compound; theory; remark; energy barrier for migration along [1-100] of the pair formed by Cu on a Ru site and a Ru vacancy [eV]; energy barrier for migration along [22-4-3] of the pair formed by Cu on a Ru site and a Ru vacancy [eV]; activation energy for migration of the Cu interstitial or interstitialcy along [1-100] [eV]; activation energy for migration of the Cu interstitial or interstitialcy along [22-4-3] [eV]
Cu diffusion along the (11-24)[1-100] symmetric tilt grain boundary in hcp Ru; RPBE; the same calculation in r2SCAN missed its lab check; 1.54; 1.57; 1.98; 1.71